Simulation summary

r²SCAN on PBEsol geometries run on Ta in Im-3m, randomly located fluorine interstitial defects (F_i), 3.0 per 100 lattice sites finished: density of states at the Fermi level = 1.1 states/(eV atom)
harmonic transition-state theory on RPBE//rev-vdW-DF2 run on SiH3SiH2–H bond-breaking step Si2H6* → SiH3SiH2* + H* on Ni-terminated δ-Ni2Si(100) (b < a < c) with 5.7 Cl nm⁻² preadsorbed, 1.05 nm² cell (remark: the barrier may be too high, as the path starts above the reactants' lowest state; the saddle has no imaginary mode on a rigid slab) finished: log10 of the reaction probability per collision from the gas (300 °C, if the layer doesn't block it) = -7.9
optB88-vdW//rev-vdW-DF2 run on the reaction CoH(PF3)4* → CoH(PF3)3* + PF3* on Co/Si-terminated CoSi(100) precovered with 2.6 N(CH3)2 per nm², 1.56 nm² cell (remark: the same calculation in rev-vdW-DF2 missed its lab check on clean surfaces' barriers; only an estimate, as no saddle converged) finished: energy of the transition state relative to the gas-phase reactant = 0.02 eV
rev-vdW-DF2 run on adsorbed HCN on Ir(100) finished: shortest bond from adsorbate C to surface Ir = 2.10 Å, shortest bond from adsorbate N to surface Ir = 1.98 Å, C-H bond length within the adsorbate = 1.10 Å, C-N bond length within the adsorbate = 1.39 Å
ωB97M-V/SMD//B3LYP-D4 run on aqueous cleavage of the Si-Ge bond of SiH-Ge at a corner of a ten-atom cage cut from silicon and capped with H, as on a (111) face, with Si elsewhere (a cluster model of SiGe) by F⁻, 3 further explicit waters, etchant at 1 mol/L, associative path (remark: this method missed its lab check; the change with temperature is unreliable; ωB97M-V's barriers for Ge and SiGe are far above those from measured etch rates) finished: Gibbs energy barrier at 80 °C (largest rise from the reactants or any minimum reached first) = 102.6 kJ/mol, log10 of the Eyring rate per bond in s⁻¹ (80 °C, 1 mol/L of etchant) = -2.3
r²SCAN+rVV10 run on β-phase Si3N4(0001) with surface group densities of 6.0 nm⁻² (NH2) and 6.0 nm⁻² (NH), reaction Fe(CO)5 → Fe(CO)4* + CO (neutral ligand's displacement), 1.50 nm² cell finished: zero-point correction to the activation barrier (from the adsorbed state) = -0.06 eV, zero-point correction to the transition-state energy (relative to the separated reactants) = -0.04 eV, zero-point correction to the adsorption energy before reaction = 0.02 eV, zero-point correction to the reaction energy (from the separated reactants to the separated products) = -0.03 eV
RPBE ΔSCF on r²SCAN+rVV10 geometries run on distorted cubic TaN(100) without adsorbates, Si atom (bonded to 3 H and Si) of intact adsorbed Si2H6, coverage 0.65 per nm² (remark: not checked against measurements; the thin slab distorts; the surface is metastable, as it has a lower form; the slab is probably too thin, so it may be 0.4 eV off; at best metastable, as a reacted form is lower) finished: core-level Si 2p3/2 binding-energy shift (relative to Si bonded to 3 H and Si in gaseous Si2H6, after adding the adsorbate-free surface's work function) = -2.73 eV
HSE06 run on diamond cubic Si in Fd-3m, Au–Li complex (Au_{Si}–Li_{i}), in its lowest form at each charge (remark: the spin is unsure) finished: change in formation energy at a hydrostatic volume change of -1.5% (charge 0) = 82 meV, change in formation energy at a hydrostatic volume change of +1.5% (charge 0) = -81 meV, change in formation energy at -2% biaxial strain in the (001) plane in the most favourable orientation (charge 0) = 19 meV, change in formation energy at +2% biaxial strain in the (001) plane in the most favourable orientation (charge 0) = -209 meV, change in formation energy at -1% strain under uniaxial stress along [110] in the most favourable orientation (charge 0) = 0 meV, change in formation energy at +1% strain under uniaxial stress along [110] in the most favourable orientation (charge 0) = -88 meV
r²SCAN run on a-Ga-Zn-O (cation ratio Ga:Zn = 5:1), O atom (bonded to 3 Ga; 3.22 Å from the defect) at an O vacancy (charge 0; the missing O was bonded to 3 Ga; nearest metals Ga at 1.2 Å, Ga at 1.7 Å, Ga at 2.6 Å, Ga at 3.1 Å and Ga at 3.1 Å) (remark: not checked against measurements; a learned potential made the glass; includes a lasting rearrangement of the glass; with the core hole its sign may differ) finished: initial-state O 1s binding-energy shift (relative to its element's mean in the defect-free film) = -0.31 eV, initial-state O 1s binding-energy shift (relative to the same atom without the defect) = -0.09 eV
LAK on r²SCAN+rVV10 geometries run on 2H-MoS2 (space group P63/mmc) with N replacing 2.08% of the S atoms (7.7×10²⁰ cm⁻³), bulk layered crystal, periodic array of neutral dopants, at the undoped r2SCAN+rVV10 lattice, no spin-orbit coupling (remark: not checked against measurements) finished: Fermi level below the valence band edge (undoped host with as many holes in jellium) = 0.385 eV
LAK with a full core hole on r²SCAN geometries run on amorphous In-Ga oxide (In:Ga = 1:2), O atom (of those within 4 Å) whose 1s level changes most at an O vacancy (charge 0) (remark: such values missed their lab check; a learned potential made the glass; some sites may ionize in a larger cell; some sites include a lasting rearrangement of the glass) finished: shift of the onset of the O K-edge absorption (relative to the same atom without the defect, highest of 33 sites) = 0.55 eV, scatter (1σ) of the shift of the onset of the O K-edge absorption (over 33 sites) = 0.36 eV, shift of the onset of the O K-edge absorption (relative to the same atom without the defect, mean over the 4 sites where it's bonded to 3 Ga) = -0.16 eV, shift of the onset of the O K-edge absorption (relative to the same atom without the defect, mean over the 9 sites where it's bonded to 2 In and 1 Ga) = -0.38 eV, shift of the onset of the O K-edge absorption (relative to the same atom without the defect, mean over the 3 sites where it's bonded to 2 In and 2 Ga) = -0.04 eV, shift of the onset of the O K-edge absorption (relative to the same atom without the defect, mean over the 14 sites where it's bonded to 1 In and 2 Ga) = -0.21 eV
r²SCAN+rVV10 run on polar orthorhombic (Pca21) Hf0.5Zr0.5O2, (011) film at -3% biaxial strain, one quasi-random Hf16Zr16O64 cell, uniform polarization reversal with the polar and spacer layers swapping roles (remark: this method missed its lab check; real films switch at far lower fields) finished: intrinsic coercive field from the path's steepest slope (forward) = 11.8 MV/cm, intrinsic coercive field from the path's steepest slope (backward) = 11.9 MV/cm